Calculated properties

formula & case & theory & remark & harmonic wavenumber (intensity-weighted mean) [cm-1] \\
\hline
α-cristobalite SiO2(101) with 4.9 single silanols per nm² & band of the O-H stretch of weakly hydrogen-bonded OH bonded to Si (3 modes per cell) at the reacting site after the step O-SiMe3* + SiCl4 → O-SiCl3* + SiMe3Cl (earlier: SiMe3(NMe2) binds at O-H and loses NMe2 as HNMe2), 1.6 nm² cell & rev-vdW-DF2 & such values missed their lab check in r2SCAN+rVV10; the product may have lower forms & 3620 \\